Compound, System, Theory, Remark, ¹⁷O A_iso [MHz], Anisotropic part b of the ¹⁷O hyperfine interaction (A∥ = a_iso + 2b) [MHz], Electric quadrupole interaction constant eQV_zz/h of O-17 [MHz], Atomic spin population (Voronoi partitioning) [electrons]
rutile titania, "point defect Mo_Ti, charge +1, spin 1/2, about Cs symmetry, nucleus: O with 1 Mo at 1.96 Å and 2 Ti at 1.97 to 2.01 Å, 1.96 Å from the atom with the most spin, mean of 2 alike", DD-PBE0 on HSE06 geometries, its structure isn't quite that of the measured centre, 1.99, -7.11, -1.59, 0.043